formula	space group	case	theory	calculated band gap [eV]
Pb4S2SeTe(11-20)	R3m	11.0 Å thick	r2SCAN0	2.0
beta-zinc diphosphate	-	-	PBE0	6.3